DFT results

r2SCAN+SOC run on MgGaNO [Pca21], (100) surface, 8.4 Å film finished: ionization energy = 5.19 eV
HISS run on HNiOCl [P63mc], (11-20) surface, 8.3 Å film finished: largest on-site spin moment = 1.754 μ_B
MACE-MPA-0 (machine-learned potential) run on IrAu2Zn5 [C2/m], neutral Ir-on-Zn antisite (IrZn) (next to 4 Au, 2 Ir and 6 Zn), 32-atom cell, μ_i = μ_i(pure element) finished: formation energy = 0.71 eV
HSE06 run on Ag4Cu3Al [R3m], (11-20) surface, 7.0 Å film (remark: doubtful: it includes the strain energy of another functional's geometry) finished: specific surface energy = 0.96 J m⁻²
r2SCAN run on Sc8C3O [R-3m], In substituting for Sc (next to 3 C), 1 in 16 finished: ΔE_sub = 1.55 eV
BEEF-vdW run on Li6PO5Cl [F-43m], neutral Cl interstitial, 52-atom cell finished: cell spin magnetic moment = 1 μ_B, largest on-site spin moment = 0.360 μ_B
HSE06 run on Ni8InSn2 [Immm], (001) facet, film thickness 16.4 Å finished: near-Fermi-level density of states (DOS, window half-width ≈ 0.2 eV) = 0.492 states/eV per atom
HISS run on Ni5Ge [C2/m], (100) facet, film thickness 14.7 Å (remark: doubtful: the run may have ended in a false, metastable or unconverged electronic or spin state) finished: work function φ = 4.10 eV
r2SCAN run on Y2MnNi4P3 [P-4m2], Mn-site Re (ReMn), 1 out of 4 finished: lattice parameter a = 3.856 Å, c = 9.680 Å, average distance from the dopant site to its 4 nearest neighbors = 2.334 Å, relative change in volume per atom = 0.229 %
mBEEF run on Sc6Zr3SO2 [C2/m] finished: calculated band-gap energy = 0.00 eV
r2SCAN run on Co5Sb4 [I4/m] finished: near-Fermi-level density of states (DOS, window half-width ≈ 0.4 eV) = 0.746 states/eV per atom, spin polarisation in the vicinity of the Fermi level = -39.11 %, largest on-site spin moment = 1.765 μ_B
SCAN+rVV10 run on α-Nb2C [Pnma], (010) facet, film thickness 9.2 Å finished: work function φ = 3.44 eV
HSE12s run on TaAu [P4/mmm] finished: near-Fermi-level density of states (DOS, window half-width ≈ 0.2 eV) = 0.529 states/eV per atom, ⟨v_F⟩ = 7.512 10⁵ m/s
optB88-vdW run on Hf2TiSiC4 [P3m1] finished: conduction-band effective mass = 0.50 m_e
r2SCAN+SOC run on ZnO [P3m1], Zn-site Ga (GaZn) (site 6 of 6), 1 out of 18 finished: ΔE_sub = -0.04 eV
PBEsol run on Al4Ti3C6 [R-3m] finished: B_0 = 206 GPa
optB88-vdW run on Mg8N4HF3 [R-3m] finished: calculated band-gap energy = 2.13 eV
optB86b-vdW run on V2Al3 [P4/m] finished: near-Fermi-level density of states (DOS, window half-width ≈ 0.2 eV) = 0.712 states/eV per atom
HSE06 run on SrMgS2O8 [R-3], neutral interstitial O (O_i), 48-atom simulation cell finished: greatest distance moved by any host atom = 0.716 Å
PBEsol run on galena (PbS) [Fm-3m] finished: formation energy from the elements = -0.57 eV/atom; vs experiment: formation enthalpy = -100 kJ/mol (298 K)
TASK run on PbSnS2 [Pmmn], (100) facet, film thickness 4.1 Å finished: calculated min. direct gap = 2.633 eV
PBEsol+DMFT run on Ti3VTe8 [R-3m], sheet, 1 layer finished: largest long-lived d-shell local moment in the paramagnetic state = 1.759 μ_B, highest instantaneous on-site magnetic moment of the d electrons = 2.418 μ_B, mass enhancement m*/m = 2.424
r2SCAN+SOC run on SrRh2Sn2 [I4/mmm], (101) facet, film thickness 12.3 Å finished: work function φ = 4.24 eV
HSE06 run on NaIBr3 [P-1], (100) facet, film thickness 11.1 Å (remark: doubtful: it includes the strain energy of another functional's geometry) finished: specific surface energy = 0.08 J m⁻²